First-principles data

* Zr3C (space group R-3m): DFT (r2SCAN) volume per atom 18.9 Å3/atom